DFT results

NbGa in Cmcm, #63
functional: DFT (r2SCAN)
absorptive part of the interband relative permittivity at 3 eV: 15
absorptive part of the interband relative permittivity at 5 eV: 8.4

TaNb12Pd3 in Pmmm, #47
functional: DFT (r2SCAN)
absorptive part of the interband relative permittivity at 0.5 eV: 128
absorptive part of the interband relative permittivity at 0.75 eV: 91
absorptive part of the interband relative permittivity at 1 eV: 76
absorptive part of the interband relative permittivity at 1.25 eV: 58
absorptive part of the interband relative permittivity at 1.5 eV: 45
absorptive part of the interband relative permittivity at 2 eV: 34

ZrNbAg2Ge4 in P4mm, #99
functional: DFT (r2SCAN)
absorptive part of the interband relative permittivity at 0.5 eV: 21
absorptive part of the interband relative permittivity at 0.75 eV: 36
absorptive part of the interband relative permittivity at 1 eV: 38
absorptive part of the interband relative permittivity at 1.25 eV: 40
absorptive part of the interband relative permittivity at 1.5 eV: 34
absorptive part of the interband relative permittivity at 2 eV: 31

Y4Ni2Ag5 in P2/m
functional: DFT (r2SCAN)
absorptive part of the interband relative permittivity at 3 eV: 8.7
absorptive part of the interband relative permittivity at 5 eV: 4.8

Mg4AuZn in I422, #97
functional: DFT (r2SCAN)
absorptive part of the interband relative permittivity at 3 eV: 5.3
absorptive part of the interband relative permittivity at 5 eV: 1.3

La3Se2S in I4/mmm
functional: r2SCAN+rVV10
absorptive part of the interband relative permittivity at 3 eV: 1.8
absorptive part of the interband relative permittivity at 5 eV: 6.1

Sr2NiIn2Sn4 in I4/mmm, #139
functional: DFT (r2SCAN)
absorptive part of the interband relative permittivity at 3 eV: 11
absorptive part of the interband relative permittivity at 5 eV: 5.0

ScZr5Al2 in Pbam, #55
functional: DFT (r2SCAN)
absorptive part of the interband relative permittivity at 3 eV: 13
absorptive part of the interband relative permittivity at 5 eV: 5.5